Simulation summary

With RPBE//r2SCAN+rVV10, we obtain for the etch step (*O)3SiF + HF(g) → (*O)2SiF2 + *OH (HF breaking the Si-O back bond) on α-cristobalite SiO₂(101) with 4.9 NH₂ per nm² (computational cell spanning 1.63 nm² in the surface plane) (remark: not checked against measurements; the surface is metastable, as it has a lower form) an adsorption energy before reaction (negative if bound) of -0.43 eV, a reaction energy (from the separated reactants to the product) of 0.51 eV and a reaction energy (from the separated reactants to the product, at the best site found) of -0.11 eV.

With rev-vdW-DF2//r2SCAN+rVV10, we obtain for the ligand transfer F* + AlCl3 → Cl* + AlFCl2, which hands Cl to a top Ga atom (originally bonded to 5 F) on GaF3(01-12) at its fivefold site (2.01 nm² cell) (remark: not checked against measurements) an adsorption energy before reaction (negative if bound) of -2.04 eV.